- TaVFe [P4/nbm]: HSE06 hybrid DFT ΔE<sub>f</sub> 0.4 eV per atom
- Rh<sub>2</sub>Ta [Pnma]: r2SCAN meta-GGA ΔE<sub>f</sub> -0.6 eV per atom